Simulation summary

Formula & Case & Theory & Remark & Result \\
\hline
Mo(110)/a-Al2O3/Mo(110) MIM structure with 6.2 added oxygen atoms per nm² & O atom (bonded to 1 Al at 1.77 Å and 3 Mo at 2.08 to 2.22 Å; 3.2 Å from the defect's centre; 1.3 Å outside the electrode's outer plane) at C on O's site (0.9 Å outside the electrode's outer plane) in a stack & LAK ΔSCF on r2SCAN geometries & atoms' shifts narrowly missed their lab check; one small model of the interface; the stack has a lower, rebuilt form; includes a wider rearrangement of the stack; atoms move off their sites; the oxide's binding energies are probably too high & core-level O 1s binding energy (from the Fermi level, calibrated to one measured line) 531.01 eV \\
bare 4H-SiC(11-20) & O atom (in CH3O; bonded to C, and to Si of the surface) of reacted MeOH (split into CH3O (on Si) and H (on C)), coverage 0.93 per nm² & r2SCAN ΔSCF on r2SCAN+rVV10 geometries & other products may be lower & core-level O 1s binding energy (from the vacuum level of the adsorbate-free surface, calibrated to one measured line) 536.65 eV \\
clean Pt(111) & O atom (bonded to C; O-C 1.17 Å; one of 3 alike) of intact adsorbed Mo(CO)6, θ = 0.94 nm⁻² & r2SCAN ΔSCF on r2SCAN+rVV10 geometries & its lab check passed, but had no case like this; at best metastable, as a reacted form is lower & core-level O 1s binding energy (from the Fermi level, calibrated to one measured line) 531.31 eV \\
(110) surface of molybdenum with a 2×1 superstructure of oxygen in threefold hollows at half-monolayer coverage & surface O atom (bonded to 3 Mo, and to Hf of the adsorbate; 0.1 Å above the adsorbate-free surface's top heavy atom; one of 2 alike) beside reacted Hf(NEtMe)4 (split into C9H24HfN3 (on Mo and O) and C3H8N (on Mo)), θ = 0.55 nm⁻² & RPBE ΔSCF on r2SCAN+rVV10 geometries & its lab check passed, but had no case like this; other products may be lower & core-level O 1s binding energy (from the Fermi level, calibrated to one measured line) 530.64 eV \\
clean (0001) surface of hexagonal La2O3 & O atom (bonded to H and C, and to La of the surface; donating an H bond to O) of intact adsorbed acetylacetone (enol), θ = 0.83 nm⁻² & HSE06 ΔSCF on r2SCAN+rVV10 geometries & its lab check passed, but had no case like this; at best metastable, as a reacted form is lower; a little less sure, as it converged slowly & core-level O 1s binding energy (from the vacuum level of the adsorbate-free surface, calibrated to one measured line) 536.72 eV \\
HfO2(001) (monoclinic, clean surface) & surface O atom (bonded to 2 Hf; level with the adsorbate-free surface's top heavy atom) beside intact adsorbed SiMe3Cl, θ = 0.95 nm⁻² & HSE06 ΔSCF on r2SCAN+rVV10 geometries & its lab check passed, but had no case like this; the surface is metastable, as it has a lower form; at best metastable, as a reacted form is lower; a bond of the surface opens & core-level O 1s binding energy (from the vacuum level of the adsorbate-free surface, calibrated to one measured line) 534.89 eV; core-level O 1s binding-energy shift (relative to the substrate's own line) -1.15 eV \\
(0001)-oriented AlN with three-quarters of a monolayer of fluorine atoms, referenced to the topmost aluminum layer & O atom (bonded to H and C, and to Al of the surface; donating an H bond to F) of intact adsorbed EtOH, θ = 1.00 nm⁻² & PBEsol ΔSCF on r2SCAN+rVV10 geometries & its lab check passed, but had no case like this; the slab has an unscreened polarization field; the slab's own field lowers the top's lines by roughly 0.55 eV against the substrate's; a bond of the surface opens & core-level O 1s binding energy (from the vacuum level of the adsorbate-free surface, calibrated to one measured line) 539.80 eV \\
hydroxylated monoclinic ZrO2(-111), with 4.5 bridging OH per nm² & surface O atom (bonded to 3 Zr, and to Hf of the adsorbate; 0.8 Å below the adsorbate-free surface's top heavy atom) beside intact adsorbed Hf(NEtMe)4, coverage 0.75 per nm² & r2SCAN ΔSCF on r2SCAN+rVV10 geometries & its lab check passed, but had no case like this; at best metastable, as a reacted form is lower; a bond of the surface opens & core-level O 1s binding energy (from the vacuum level of the adsorbate-free surface, calibrated to one measured line) 534.35 eV; core-level O 1s binding-energy shift (relative to the substrate's own line) -0.31 eV; initial-state part of the O 1s shift (relative to the substrate's own line) -0.17 eV; final-state (screening) part of the O 1s shift (relative to the substrate's own line) -0.14 eV \\
hydroxylated (0001) surface of α-Al2O3 with a bridging OH density of 15.3 nm⁻² & surface O atom (bonded to H and 2 Al, and to W of the adsorbate; donating 2 H bonds to O; 0.2 Å above the adsorbate-free surface's top heavy atom) beside the adsorbed product of the step W(CO)6 → W(CO)5* + CO, θ = 0.73 nm⁻² & r2SCAN ΔSCF on r2SCAN+rVV10 geometries & its lab check passed, but had no case like this; the product may have lower forms & core-level O 1s binding energy (from the vacuum level of the adsorbate-free surface, calibrated to one measured line) 535.89 eV; core-level O 1s binding-energy shift (relative to the substrate's own line) 1.65 eV; initial-state part of the O 1s shift (relative to the substrate's own line) 1.49 eV; final-state (screening) part of the O 1s shift (relative to the substrate's own line) 0.16 eV \\
hydroxylated bixbyite In2O3(111), with 3.4 bridging OH per nm² & O atom (in HO2; bonded to H and O, and to In of the surface) of the adsorbed product of the step OH* + H2O2 → OOH* + H2O, coverage 0.56 per nm² & PBEsol ΔSCF on r2SCAN+rVV10 geometries & the product may have lower forms; less sure, as electrons probably drifted into a level that the hole pulls down & core-level O 1s binding energy (from the vacuum level of the adsorbate-free surface, calibrated to one measured line) 538.21 eV; core-level O 1s binding-energy shift (relative to the substrate's own line) 4.15 eV \\
Si3N4(0001) (β phase, OH: 6.0 nm⁻², NH: 6.0 nm⁻²) & surface O atom (bonded to Si, and to Mo of the adsorbate; accepting an H bond from N; level with the adsorbate-free surface's top heavy atom) beside intact adsorbed MoF6, θ = 0.67 nm⁻² & r2SCAN ΔSCF on r2SCAN+rVV10 geometries & its lab check passed, but had no case like this; the surface is metastable, as it has a lower form; a bond of the surface opens & core-level O 1s binding energy (from the vacuum level of the adsorbate-free surface, calibrated to one measured line) 537.15 eV \\
clean Al(111) & O atom (in C5H7CuO2; bonded to C, and to Al of the surface) of the adsorbed product of the step Cu(acac)2 → Cu(acac)* + acac*, θ = 0.91 nm⁻² & r2SCAN ΔSCF on r2SCAN+rVV10 geometries & its lab check passed, but had no case like this; the product may have lower forms & core-level O 1s binding energy (from the Fermi level, calibrated to one measured line) 532.03 eV \\
bare θ-TaN(0001), ending in Ta & O atom (bonded to 3 Ta of the surface; one of 4 alike) of reacted RuO4 (split into Ru (on Ta) and 4 × O (on Ta)), θ = 1.12 nm⁻² & r2SCAN ΔSCF on r2SCAN+rVV10 geometries & its lab check passed, but had no case like this; the surface is metastable, as it has a lower form; other products may be lower & core-level O 1s binding energy (from the Fermi level, calibrated to one measured line) 530.46 eV \\
bare (010)-oriented β-Ga2O3 surface & O atom (bonded to H and C, and to Ga of the surface; donating an H bond to O) of intact adsorbed MeOH, θ = 0.73 nm⁻² & PBEsol ΔSCF on r2SCAN+rVV10 geometries & its lab check passed, but had no case like this; the surface is metastable, as it has a lower form & core-level O 1s binding energy (from the vacuum level of the adsorbate-free surface, calibrated to one measured line) 539.02 eV; core-level O 1s binding-energy shift (relative to the substrate's own line) 2.60 eV \\
bare wurtzite ZnO(10-10) & surface O atom (bonded to 3 Zn, and to Zr of the adsorbate; 0.1 Å above the adsorbate-free surface's top heavy atom; one of 2 alike) beside the adsorbed product of the step ZrCp(NMe2)3 → Zr(C5H5)(NMe2)2* + NMe2*, coverage 0.75 per nm² & HSE06 ΔSCF on r2SCAN+rVV10 geometries & its lab check passed, but had no case like this; the product may have lower forms & core-level O 1s binding energy (from the vacuum level of the adsorbate-free surface, calibrated to one measured line) 535.49 eV; core-level O 1s binding-energy shift (relative to the substrate's own line) 0.12 eV \\
clean anatase-TiO2(101) slab & O atom (bonded to H and O, and to Ti of the surface; donating an H bond to O) of intact adsorbed H2O2, θ = 0.86 nm⁻² & HSE06 ΔSCF on r2SCAN+rVV10 geometries & less sure, as electrons probably drifted into a level that the hole pulls down & core-level O 1s binding energy (from the vacuum level of the adsorbate-free surface, calibrated to one measured line) 539.99 eV; core-level O 1s binding-energy shift (relative to the substrate's own line) 4.34 eV \\